Calculated properties

ZnInGaSe$_{3}$Te [P1], P1 order with 67% unlike pairs
functional: PET-OMat-S (machine-learned potential)
formation energy: -0.55 eV/atom

ordered Sn$_{0.2}$Ge$_{0.2}$Si$_{0.6}$ [C2/m]
functional: PBEsol
formation energy: 0.07 eV/atom